Computed values

DFT (PBEsol) gives trigonal CdMg2ZnS4 (P3m1, trigonal) a lowest zone-center optical phonon frequency (negative if imaginary) of 40.38 1/cm, a one-third of the trace of the high-frequency dielectric tensor of 5.045 and a directionally averaged long-wavelength refractive index of 2.246.